DFT (r2SCAN) predicts that Ho4Ga2AlSi2 in C2/m has a mass density of 7.63 g/cm^3, an E_compound − E_competing phases of 35 meV per atom and an electronic DOS g(EF) of 0.48 per eV per atom.
r2SCAN+U gives AuV₃O₆ in Pmn2₁ a mass density of 6.69 g/cm^3, an E_compound − E_competing phases of 34 meV per atom and an electronic DOS g(EF) of 0.13 per eV per atom.
DFT (r2SCAN) gives V₂NiCu in Pm a largest local moment of 0.76 Bohr magnetons, a magnetisation μ0M of 0.02 T and a modulus of the electron spin polarization P(EF) of 2 %.
r2SCAN+DMFT at 600 K with a fixed double counting, paramagnetic predicts that FePd2Al3 in P-3m1 (double counting: fixed, bands: r2scan, kelvin: 600) has an energy gap from paramagnetic DMFT of 0.0 eV, a largest long-lived local moment along one axis in paramagnetic DMFT of 1.04 Bohr magnetons and a largest unscreened (instantaneous) local moment along one axis within DMFT of 1.81 Bohr magnetons.
DFT (r2SCAN) predicts that LiMn₄Ru₂Pt₄Cu in P4/mmm has a bulk modulus B of 165 GPa.
DFT (r2SCAN) predicts that L21 Ru₂MnSn has a calculated band gap Eg of 0.00 eV.
DFT (r2SCAN) predicts that BaIrO₅ in P-1 has a net spin moment of 0.00 μ_B/atom.
DFT (r2SCAN) predicts that NaLi₁₂Ni₄CuN₆ in P-3m1 has a mass density of 3.05 g/cm^3, an E_compound − E_competing phases of 29 meV per atom and a cohesion energy of 3.34 eV atom⁻¹.
r2SCAN+rVV10 gives RuWO₅ in Pnna a net spin moment of 0.00 μ_B/atom.
r2SCAN+rVV10 gives AlSi₅B₂₃ in Cm a calculated band gap Eg of 1.23 eV.
r2SCAN+U gives Ni₂Al₂O₅ in P-3 an average volume per atom of 8.9 A^3/atom.
r2SCAN+rVV10 predicts that Ag₂ScSbO₅ in P3 has a net spin moment of 0.00 μ_B/atom.